DFT results

| compound | case | theory | remark | transition level above valence band of 4H-SiC (-1/-2) [eV] | transition level above valence band of 4H-SiC (-2/-3) [eV] |
|---|---|---|---|---|---|
| a Si vacancy near the interface of SiO2 on the polar faces of 4H-SiC (model 4) | 1.3 Å into the 4H-SiC from interface 2, the C face, (000-1), of 4H-SiC against SiO2, at a site bonded to 4 C | HISS | one site in one model; one charge is only metastable; the defect moves or rebonds away from this site; the same calculation in HSE06 missed its lab check | 4.01 | 4.27 |